DFT results

At the rSCAN level, the (101) surface plane of AuZr (P4/mmm) (9.8 Å film) shows a density of states within about 0.2 eV of the Fermi level of 1.167 states/eV per atom.
According to r2SCAN+rVV10, Al4HfNi2Y (Amm2) has a density of states within about 0.2 eV of the Fermi level of 0.256 states/eV per atom.
According to LDA, the (100) surface plane of NiTi2 (I4/mmm) (13.4 Å film) has a density of states within about 0.2 eV of the Fermi level of 1.055 states/eV per atom.
At the rev-vdW-DF2 level, a film with its surfaces parallel to the (100) planes of BaCoNiP2 (about 8 Å thick, with Sr for the outermost Ba) shows a density of states within about 0.2 eV of the Fermi level of 0.626 states/eV per atom.